Calculated properties

Task: estimate the DFT-r2SCAN result for PbCd₃Se₄ (I4̄2m).
Answer: volume 31.4 Å³/atom

Task: estimate the MACE-MPA-0 (machine-learned potential) result for Ti(Fe)⁰ in TiFe₃C (Pm3̄m) (35-atom supercell, referenced to the pure elements).
Answer: E_f 0.24 eV

Task: estimate the r2SCAN+rVV10+SOC result for the Sc₅Pt₄Sn(101) surface (P4/mmm) (slab thickness = 12.8 Å) (remark: doubtful: it includes the strain energy of another functional's geometry).
Answer: E_surf 1.86 J/m^2

Task: estimate the DFT-r2SCAN result for CaGa₄ (I4/mmm).
Answer: mean density of states in a window of roughly ±0.2 eV centred on E_F 0.173 states/eV per atom